Simulation summary

According to DFT-r2SCAN, Mg2IrIn3 [P63/mmc] has a real relative permittivity (n² − k²) at 633 nm of 0.95 and an ε_2 at 633 nm of 22.

According to r2SCAN+U, Ca2Mn9O13 [P-1] has a DOS at the Fermi level of 0.11 per eV per atom.

According to DFT-r2SCAN, Mg5Au4Sn [P4/mmm] has a calculated band gap with SOC of 0.00 eV.

According to DFT-r2SCAN, YRh4Ga6 [P-6m2] has a 4p-projected electron count per Ga site in the occupied bands of 2.0 and a gallium 4p band centre (filled states only, Fermi level at zero) of -3.79 eV.

According to DFT-r2SCAN, Sc2AlB6 [Pbam] has an absorptive part ε_2 of the interband dielectric function averaged from 800 to 2500 nm of 31.

According to DFT-r2SCAN, Pd7SnAs2Te2 [I4/mmm] has a resistivity–mean free path product along the worst axis of 138 ×10⁻¹⁶ Ω m².

At the r2SCAN+rVV10 level, TlHg2AlCl4 [P1] shows an electron effective mass m* of 0.61 m_e.

At the DFT-r2SCAN level, La6CoRhIr2 [R3] shows a volume of 29 A^3/atom.